Within hybrid DFT (HSE06), MgY3Ir2RhZn2 (space group Amm2) is found to have a density of states N(E) averaged over approximately EF ± 0.2 eV of 0.429 states/eV per atom.